Simulation summary

[HSE] hexagonal Hf4C2GeZn (space group P-6m2): calculated band gap = 0.00 eV
[r²SCAN] LaSO (space group Cmce): E_form = -2.95 eV atom⁻¹
[r²SCAN] tetragonal Ba2RuPbS6 (space group P4/mmm), under 2 GPa pressure (remark: doubtful): spin polarisation in the vicinity of the Fermi level = -52.28 %
[GGA-PBEsol] trigonal ZnSnSe (space group P3m1): mean density of states in a window of roughly ±0.2 eV centred on EF = 0.342 states/eV per atom, average electron speed at the Fermi level = 8.514 10⁵ m/s, GH = 25.89 GPa, E_VRH = 67.59 GPa, elastic stiffness constant C11 = 92.15 GPa, elastic stiffness constant C12 = 29.93 GPa
[MACE-MPA-0 (machine-learned potential)] monoclinic Hf3Ni4Zn2 (space group C2/m): bulk modulus K = 122 GPa
[TM] monoclinic NaGaSb (space group C2/m) (remark: doubtful: it includes the strain energy of another functional's geometry): E_form = -0.23 eV atom⁻¹
[GGA-PBEsol] rhombohedral Ga3AlN3P (space group R3m), (0001) in-plane biaxial strain of -0.5%: volume per atom = 13.0 Å3/atom
[r²SCAN] tetragonal Cs2InH5 (space group P4/mmm): volume per atom = 22.2 Å3/atom
[r²SCAN] orthorhombic CuZn4O5 (space group Immm): E_form = -1.35 eV atom⁻¹
[optB86b-vdW+U+SOC] tetragonal SmFe2C2 (space group I4/mmm): mean density of states in a window of roughly ±0.2 eV centred on EF = 0.911 states/eV per atom, max. atomic spin moment ms = 5.219 μB, largest absolute orbital contribution to an atom's magnetic moment = 1.559 μB
[GGA-PBEsol] rhombohedral cadmium metastannate (CdSnO3) (space group R-3c): softest optical mode frequency at q = 0 (negative if unstable) = -85.80 cm⁻¹, photon energy at which the absorption coefficient reaches 10 μm⁻¹ = 2.788 eV, optical reflectance for 589 nm light = 17.64 %, real refractive index (589 nm) = 2.411, Im(ñ) at 589 nm = 0.273, real refractive index (193 nm) = 2.072
[r²SCAN] tetragonal RhCo3Ni2Pt6 (space group I4/mmm) (remark: doubtful): softest optical mode frequency at q = 0 (negative if unstable) = 69.46 cm⁻¹
[PET-OMat-S (machine-learned potential)] cubic BaPd5 (space group F-43m): softest optical mode frequency at q = 0 (negative if unstable) = 23.20 cm⁻¹
[r2SCAN+rVV10] trigonal Fe5Si (space group P-3m1), biaxially strained by +1% in the (0001) plane, cell otherwise fixed: total magnetic moment per atom = 2.10 μB/atom
[r²SCAN] triclinic Zr2VCo2Cu (space group P1): mean density of states in a window of roughly ±0.4 eV centred on EF = 1.007 states/eV per atom, relative energy vs. C2/m ordering = -5.149 meV/atom
[r²SCAN] monoclinic gallium(II) bromide (GaBr2) (space group Cm): calculated direct gap Eg,dir = 3.355 eV